{"formula": "Si dangling bond (backed by one Ge, one O and one Si) with added NH2 near the interface of HfO2/SiO2 on Si0.75Ge0.25(001) strained to Si", "case": "0.6 Å into the Si0.75Ge0.25 from interface 1, the upper (001) face of Si0.75Ge0.25 against SiO2", "xc": "r2SCAN meta-GGA", "remark": "one site in one model; shallow levels aren't counted; a lower structure may be missing", "thermodynamically stable charge state for all Fermi levels in the Si0.75Ge0.25 gap [e]": 0.00}